First-principles data

formula, space group, case, theory, remark, result
bare Ta(110), -, "ordered monolayer of the amine C4H11N (R-NH2 → RNH2*, R = butyl)", r2SCAN+rVV10 on rev-vdW-DF2 geometries, this kind of calculation missed its lab check, "molecular areal density of lowest energy per molecule (candidates 3.72, 4.35 and 5.21) 3.72 molecules/nm²"
ordered Mg₀.₅Zn₀.₅Se, #115, "point defect Asᵢ, ordered structure, atoms exchanged with the bulk elements", HSE06 hybrid DFT, a lower state may be missing; not checked against measurements, midgap formation energy 2.92 eV; favored charge state for the Fermi level at the gap center 1 e; ΔEf(q = +1) with the Fermi energy at the VBM 1.45 eV; ΔEf(q = 0) with the Fermi energy at the VBM 3.10 eV; ΔEf(q = -1) with the Fermi energy at the VBM 5.09 eV